Calculated properties

Crystal; Symmetry; Case; Functional; Remark; Result
hydroxylated (-111) face of monoclinic-phase HfO2 with singly coordinated OH at 2.3 nm⁻² and bridging OH at 2.3 nm⁻²; -; "band of the rock of CH3 bonded to Si (the higher in wavenumber of 2 such; 3 modes per cell) at the reacting site after the step O-H* + SiMe3(NMe2) → O-SiMe3* + HNMe2, 1.3 nm² surface cell"; DFT-PBEsol; "not checked against measurements; the product may have lower forms"; infrared intensity per cell for polarization perpendicular to the surface 0.5 km/mol
alpha-quartz SiO2; P3221, No. 154; zirconium atom occupying a silicon lattice site neighboring a fluorine atom occupying an oxygen lattice site, lowest formation energy configuration for each q; hybrid DFT (HSE06); not checked against measurements; "transition level (+/-) above Ev 5.20 eV; pressure dependence of the (+1/-1) level above EV, d(ET − EV)/dP 75 meV/GPa; linear pressure coefficient of E_CBM − ε(+1/-1) 31 meV/GPa"
wurtzite GaN; -; magnesium atom occupying a gallium lattice site neighboring an iron atom occupying a gallium lattice site, charge 0, spin 2, about Cs symmetry, nucleus: N with 1 Fe at 1.93 Å and 3 Ga at 1.96 to 1.98 Å, 1.93 Å from the atom with the most spin; r2SCAN on HSE06 geometries; the sign means little, as η is near 1; CQ(¹⁴N) -0.66 MHz
the reaction Si3H8* + Cl* → SiH3SiH2SiH2* + HCl* on Si-terminated NbSi2(10-12) precovered with 9.1 Cl per nm²; -; 1.53 nm² cell; rev-vdW-DF2; "the layer has a lower arrangement that the search missed; the barrier may be too high, as the path starts above the reactants' lowest state; the surface itself rearranges; the search may have missed a lower arrangement of the layer; may include a further rebuilding of the surface"; "dTS(Si-H), breaking bond 1.90 angstrom; d(H–Cl) at the transition state for the incipient bond 1.55 angstrom; imaginary frequency of the transition state (magnitude, rigid slab) 654 cm-1; net Bader charge of the adsorbate at the transition state -0.17 e; ΔE_ZPE‡ for the forward reaction -0.09 eV"
the reaction Rh(PF3)* → Rh* + PF3* on Rh(111) precovered with 6.0 P per nm²; -; 1.01 nm² cell; RPBE//rev-vdW-DF2; "the surface itself rearranges; the barrier may be too high, as the path starts above the reactants' lowest state"; reverse reaction barrier with respect to separately adsorbed products 0.91 eV
θ-Al2O3; C2/m, No. 12; hydrogen at an interstitial site neighboring a hafnium atom occupying an aluminum lattice site, charge -1, spin 1/2, on the Al site with 6 O at a mean 1.93 Å, about Cs symmetry, nucleus: Al with 4 O at 1.77 to 1.86 Å, 2.88 Å from the atom with the most spin; hybrid DFT (HSE06); -; "²⁷Al quadrupolar coupling constant -4.79 MHz; quadrupolar asymmetry parameter ηQ 0.50; Voronoi spin population of the atom 0.200 electrons; local s-channel spin population (PAW-sphere projection) 0.021 electrons; l = 1 component of the spin population in the atom's PAW sphere 0.036 electrons; d-projected spin magnetization within the atom's PAW sphere 0.018 electrons"
pristine Ta(110); -; "surface Ta atom (bonded to 10 Ta, and to C of the adsorbate; level with the adsorbate-free surface's top heavy atom; one of 3 alike) beside intact adsorbed aniline, areal coverage of 0.81 per square nanometer"; r2SCAN ΔSCF on r2SCAN+rVV10 geometries; its lab check passed, but had no case like this; "Ta 4f7/2 core-level binding energy relative to EF (calibrated against one experimental peak) 22.01 eV; Ta 4f7/2 BE shift from the substrate signal 0.44 eV; initial-state part of BE(Ta 4f7/2) − BE(substrate Ta 4f7/2) 0.57 eV; core-hole screening contribution to the Ta 4f7/2 BE shift relative to the substrate signal -0.13 eV"
rutile SnO2; -; indium atom occupying a tin lattice site, charge 0, spin 1/2, about Cs symmetry, nucleus: Sn with 6 O at 2.01 to 2.17 Å, 2.17 Å from the atom with the most spin; DD-PBE0 on HSE06 geometries; -; Voronoi spin population of the atom -0.006 electrons